DFT results

Within QSGW, NaTe2O4Cl [P4/mmm, No. 123] is found to have a least direct gap by QSGW of 3.67 eV.